Crystal	Case	Functional	Remark	Result
bare, unpassivated amorphous InGaZnO4	surface Zn atom (bonded to 3 O, and to C of the adsorbate; 1.7 Å below the adsorbate-free surface's top heavy atom) beside reacted MgCp2 (split into C5H5Mg (on O and Zn) and C5H5 (on In)), at a coverage of 0.86/nm²	r2SCAN+rVV10	one small patch, and a learned potential made the glass; other products may be lower	shortest Zn–O bond length 1.94 angstrom; max. Zn-O bond distance 2.04 angstrom; bond length between surface Zn and adsorbate C 2.15 angstrom
pristine wurtzite ZnO(10-10)	surface Zn atom (bonded to 3 O, and to Cl of the adsorbate; level with the adsorbate-free surface's top heavy atom; one of 3 alike) beside the adsorbed product of the step MoO2Cl* → MoO2* + Cl* (earlier: MoO2Cl2 dissociates at its bond to Cl), at a coverage of 0.75/nm²	r2SCAN+rVV10	the product may have lower forms	shortest Zn–O bond length 1.97 angstrom; max. Zn-O bond distance 1.99 angstrom; bond length between surface Zn and adsorbate Cl 2.34 angstrom